Calculations on barium dioxide (BaO2) (Immm) with r2SCAN yield a static dielectric constant of 11.5. In experiments on BaO2 (C11, I4/mmm), the static permittivity is 10.7 (at 2 MHz).
Calculations on Hf3CO2 (Immm) with PBEsol (remark: without LO-TO splitting) yield a highest zone-center phonon frequency of 701 cm-1.
Calculations on scandium aluminum nitride (Sc2AlN3) (Immm) (-1% uniaxial strain along [001]) with HSE06 yield a lattice constant a of 3.068 Å, a lattice constant b of 4.449 Å, a lattice constant c of 9.094 Å, a density of 4.252 g/cm³, a mean distance to the nearest neighbour of 2.120 Å and a shortest distance from N to its first shell of neighbours of 2.085 Å.
With PBEsol, we obtain for La3YS8 (P1) a density of 4.343 g/cm³, a mean distance to the nearest neighbour of 2.557 Å, a lattice constant a of 4.821 Å, a lattice constant b of 8.244 Å, a lattice constant c of 8.419 Å and a mean distance from the La site to its 7 nearest neighbours of 2.906 Å.
Calculations on the La-Lu-Sc-Mg compound LaLuScMg3 (I4/mmm) with PBEsol yield a density of states within about 0.4 eV of the Fermi level of 1.062 states/eV per atom.
Calculations on Zn4Pb2Se4TeS (Cm) (on the lattice of Zn4Hg2Se4TeS) with r2SCAN yield a lowest optical phonon at the zone centre (negative if imaginary) of 19.91 cm⁻¹.
With r2SCAN+SOC, we obtain for calcium rhodium gallium nitride (Ca2RhGaN) (P4/mmm) a volume of 18.9 Å³/atom.
With PBEsol, we obtain for antifluorite dilithium telluride (-1.5% biaxial strain in the (001) plane) a static dielectric constant of 8.1.
With PET-OMat-S (machine-learned potential), we obtain for In6P2AsSb3 (P3m1) a bulk modulus of 42 GPa.
With r2SCAN, we obtain for Y2ScRh3Ni3In3 (Imm2) a longest distance from Rh to its first shell of neighbours of 3.413 Å.
With LDA, we obtain for Sn2PbSiO8 (Cmmm) a calculated band gap of 0.30 eV.
With HSE06, we obtain for SnGeSi4 (Imm2) (at 0.5 GPa) a calculated band gap of 0.87 eV.
With MGGAC, we obtain for YAgSSe (Cmm2) (+2.25% uniaxial strain along [010], other dimensions held) a calculated band gap of 1.63 eV.
Calculations on zincblende gallium mononitride (+3% biaxial strain in the (110) plane, other dimensions held) with HSE06 yield a calculated band gap of 2.44 eV. As measured, unstrained GaN (zincblende, F-43m) has a band gap of 3.23 eV (298 K).
With PBEsol, we obtain for titanium zinc carbide (Ti3ZnC) (Pm-3m) a bulk modulus of 162 GPa.
Calculations on In4AlAs4Sb (R3m) with PBEsol yield a volume of 28.4 Å³/atom.
Calculations on potassium lithium palladium chloride (KLiPdCl6) (P312) (-0.8% biaxial strain in the (11-20) plane) with r2SCAN yield an energy relative to the unstrained cell of 0.264 meV/atom and a mean in-plane stress, positive in tension of -0.197 GPa.
Calculations on potassium sodium scandium selenide (K2NaSc3Se6) (Cm) with PBEsol yield a bulk modulus of 44 GPa.
With PBEsol, we obtain for Na4Pt2S2TeSe (Cm) (remark: doubtful) a mean electron effective mass of 0.35 m_e.
With WC, we obtain for the Mo-W-Ru compound Mo4WRu3 (I4/mmm) (remark: doubtful: it includes the strain energy of another functional's geometry) a formation energy of 0.24 eV/atom.
With PET-OMAD-S (machine-learned potential), we obtain for the Zr-Al-Sn compound Zr6AlSn (P4/mmm) a lowest optical phonon at the zone centre (negative if imaginary) of 107.9 cm⁻¹.
Calculations on Cd2Zn3STe4 (R3m) with PBEsol (remark: without LO-TO splitting) yield a highest zone-center phonon frequency of 303 cm-1.
Calculations on Al2In2P3Sb (Pmm2) with PET-OMat-S (machine-learned potential) yield a volume of 25.5 Å³/atom.
With LDA, we obtain for Sc2CS (P63/mmc) a density of states within about 0.2 eV of the Fermi level of 0.087 states/eV per atom.